The (100) surface plane of hafnium zirconate [#12] (17.7 Å slab) was studied in MACE-MPA-0 (machine-learned potential) (remark: doubtful: the cells may differ in a second way, such as a distortion that only some of them made, so their differences needn't come from the stated change), where its surface energy per unit area equals 0.5 J/m^2. Within DFT-PBE, the (001) surface plane of orthorhombic iron ditelluride (9.6 Å slab) (remark: doubtful: it includes the strain energy of another functional's geometry) is found to have a surface energy per unit area of 1.2 J/m^2. The (111) surface plane of IrSi2 [#225] (16.4 Å slab) was studied in PET-OMat-S (machine-learned potential), where its surface energy per unit area equals 1.0 J/m^2. Within Vashishta (force field), the (0001) surface plane of quartz (silicon dioxide) [#152] (9.2 Å slab) is found to have a surface energy per unit area of 0.3 J/m^2. Measurements on SiO2 (quartz, P3121) find a mean surface energy of 0.78 J/m² (powder). Within MACE-MPA-0 (machine-learned potential), the (010) surface of TaNb3O8 [Cmmm] (10.4 Å film) is found to have a surface energy per unit area of 1.0 J/m^2. Within rev-vdW-DF2, the (100) surface plane of BaAl2Te4 [#97] (4.2 Å slab) (remark: doubtful: it includes the strain energy of another functional's geometry) is found to have a surface energy per unit area of 0.3 J/m^2. The (010) surface plane of shcherbinaite (vanadia) (11.6 Å slab) was studied in DFT-PBEsol, where its surface energy per unit area equals 0.7 J/m^2. Within PW91, the (001) surface plane of rutile-type vanadium difluoride (6.5 Å slab) (remark: doubtful: it includes the strain energy of another functional's geometry) is found to have a surface energy per unit area of 1.0 J/m^2. The (10-10) surface of LuAl3 [P63/mmc] (10.5 Å film) was studied in DFT (LDA) (remark: doubtful: it includes the strain energy of another functional's geometry), where its surface energy per unit area equals 1.4 J/m^2. Within DFT-PBEsol, the (10-10) surface plane of Sr4SSe3 [#166] (3.8 Å slab) is found to have a surface energy per unit area of 0.8 J/m^2. Within MACE-MPA-0 (machine-learned potential), the (110) surface plane of PtSn4 [#68] (8.5 Å slab) is found to have a surface energy per unit area of 0.5 J/m^2. The (110) surface of TiVGe2Si2 [F222] (6.3 Å film) was studied in DFT-PBE, where its surface energy per unit area equals 1.5 J/m^2. Within DFT-PBE, the (110) surface plane of body-centered cubic potassium metal (7.4 Å slab) is found to have a surface energy per unit area of 0.1 J/m^2. Experimentally, K (bcc, Im-3m) has a mean surface energy of 0.149 J/m². The (110) surface of GaAlP2 [I-42d] (3.9 Å film) was studied in PET-OMat-S (machine-learned potential), where its surface energy per unit area equals 0.6 J/m^2. Within DFT-PBEsol, the (11-20) surface plane of Bi2TeSe [#166] (9.4 Å slab) is found to have a surface energy per unit area of 0.3 J/m^2. Within DFT-PBE, the (010) surface plane of NbVO5 [#8] (9.2 Å slab) (remark: doubtful: it includes the strain energy of another functional's geometry) is found to have a surface energy per unit area of 0.5 J/m^2. Within EAM (force field), the (111) surface of Ag3Pd [Pm-3m] (9.4 Å film) is found to have a surface energy per unit area of 1.0 J/m^2. Within AM05, the (100) surface plane of marcasite-type ruthenium diarsenide [#58] (13.7 Å slab) (remark: doubtful: it includes the strain energy of another functional's geometry) is found to have a surface energy per unit area of 2.2 J/m^2. The (11-20) surface plane of InYAl2N4 [#156] (6.8 Å slab) was studied in DFT-PBE, where its surface energy per unit area equals 1.0 J/m^2. Within DFT-PBE, the (11-20) surface plane of Si2CGe [#160] (3.6 Å slab) is found to have a surface energy per unit area of 0.8 J/m^2. Within PET-MAD-S 1.6 (machine-learned potential), the (11-20) surface plane of TiWN [#156] (4.5 Å slab) is found to have a surface energy per unit area of 3.0 J/m^2. Within DFT-PBEsol, the (110) surface of chalcopyrite CdSnAs2 [I-42d] (8.7 Å film) is found to have a surface energy per unit area of 0.5 J/m^2. The (001) surface plane of rock-salt strontia [#225] (10.3 Å slab) was studied in SevenNet-l3i5 (machine-learned potential), where its surface energy per unit area equals 0.5 J/m^2. Within PET-OMAD-S (machine-learned potential), the (10-10) surface plane of dihafnium sulfide [#194] (11.7 Å slab) is found to have a surface energy per unit area of 2.0 J/m^2.